Simulation summary

[r²SCAN] Al at the coincidence interface of Rh(111) with Si-terminated 3C-SiC(111), substituting for Rh 1.0 Å from the interface plane, one solute atom per 0.75 nm², matched at 4:3 surface cells, rotated by 30°, SiC strained by 0.7% and 0.7% (remark: not checked against measurements; an idealized interface, with no sites tried inside the SiC): solute binding energy relative to a substitutional site in bulk Rh, negative if bound = 0.01 eV
[r²SCAN] Si at the Σ5 (001) twist grain boundary in fcc Rh, substituting on the most open Rh site, one solute atom per 0.72 nm² (remark: this method missed its lab check): solute binding energy relative to a substitutional site in bulk Rh, negative if bound = 0.28 eV
[r²SCAN] interfacial P in the Rh(111)/N-TiN(111) coincidence interface (N-terminated TiN), substitutional solute on the Rh sublattice at 1.0 Å from the interfacial plane, 1.00 nm² per solute, 16:13 supercell matching, rotation 13.9°, in-plane strain in TiN of -0.4% and -0.4% (remark: not checked against measurements; an idealized interface, with no sites tried inside the TiN): solute binding energy relative to a substitutional site in bulk Rh, negative if bound = -0.24 eV
[PBEsol] F at the coincidence interface of Rh(111) with N-terminated wurtzite AlN(000-1), one solute atom per 0.75 nm², matched at 4:3 surface cells, rotated by 30°, AlN strained by -0.1% and -0.1% (remark: not checked against measurements; an idealized interface, with no sites tried inside the AlN): segregation energy at the most stable site, relative to a substitutional site in bulk Rh (negative = favorable segregation) = -1.75 eV
[r²SCAN] Cl at the Rh/TaN coincidence phase boundary, (111) plane of Rh against the N-terminated (0001) plane of WC-type TaN, substitutional solute on the Rh sublattice at 1.4 Å from the interfacial plane, 1.00 nm² per solute, 16:13 supercell matching, rotation 13.9°, in-plane strain in TaN of 1.5% and 1.5% (remark: not checked against measurements; an idealized interface, with no sites tried inside the TaN): solute binding energy relative to a substitutional site in bulk Rh, negative if bound = -0.88 eV
[PBEsol] zinc at the coincidence-lattice interface of rhodium (111) with the (0001) face of β-phase Si3N4, one solute per 1.56 nm² of interface, lattice-matched at 25:3 surface cells with a 30° twist, mismatch strain of 2% and 2% taken up by Si3N4 (remark: not checked against measurements; an idealized interface, with no sites tried inside the Si3N4): segregation energy at the most stable site, relative to a substitutional site in bulk Rh (negative = favorable segregation) = -0.57 eV
[RPBE] Si at the coincidence interface of Rh(111) with Al-terminated α-Al2O3(0001), one solute atom per 0.75 nm², matched at 3:1 surface cells, rotated by 30°, Al2O3 strained by -2.2% and -2.2% (remark: not checked against measurements; an idealized interface, with no sites tried inside the Al2O3; the cell's two interfaces act on each other across the thin layer): segregation energy at the most stable site, relative to a substitutional site in bulk Rh (negative = favorable segregation) = -0.40 eV